DFT results

Crystal & Symmetry & Method & Mean electron effective mass [m_e] \\
\hline
CsFeOsO₆ & P312 & r2SCAN+U & 1.80 \\
BaCd₂F₆ & P3̄1m & DFT (r2SCAN) & 0.58 \\
LaCuMg2S4 & Cmcm & DFT (r2SCAN) & 0.54 \\
Y5As2O10Br & C2/m & DFT (r2SCAN) & 1.50 \\